{"formula": "rhombohedral Sn₂HfS₆", "sg": "R3̄, rhombohedral", "case": "at 2 GPa", "xc": "rVV10", "calculated lowest direct bandgap [eV]": 0.601}
{"formula": "orthorhombic Ga₂BN₂P", "sg": "Imm2, orthorhombic", "xc": "HSEsol", "calculated bandgap energy [eV]": 2.11}
{"formula": "orthorhombic Ni₂MnGd₂", "sg": "Immm, orthorhombic", "xc": "LDA+U", "net magnetization [μB/atom]": 2.38}
{"formula": "orthorhombic B₄NP₂As", "sg": "Pmm2, orthorhombic", "xc": "r2SCAN", "calculated bandgap energy [eV]": 0.56}
{"formula": "cubic Ag₃HfS₄", "sg": "P4̄3m, cubic", "xc": "PBEsol+SOC", "remark": "doubtful: it includes the strain energy of another functional's geometry", "formation enthalpy [eV atom⁻¹]": -0.50}
{"formula": "hexagonal TiClI₃", "sg": "P6₃mc, hexagonal", "case": "at 1.5 GPa", "xc": "rVV10", "remark": "without LO-TO splitting", "highest phonon wavenumber at q = 0 (without LO–TO splitting) [cm-1]": 439}
{"formula": "cubic Rb₃SeO₄F", "sg": "P4̄3m, cubic", "xc": "SevenNet-0 (machine-learned potential)", "lowest zone-center optical phonon frequency (negative if imaginary) [cm-1]": 30.75}
{"formula": "trigonal Zn₃HgSe₂Te₂", "sg": "P3m1, trigonal", "xc": "SevenNet-0+D3(BJ) (machine-learned potential)", "stiffness matrix element C44 [GPa]": 10.70, "ν (Hill average)": 0.390, "aggregate compressional wave velocity V_P [km/s]": 3.294, "transverse wave speed c_T in a polycrystalline solid [km/s]": 1.401, "Debye temperature from elastic constants [K]": 157.4}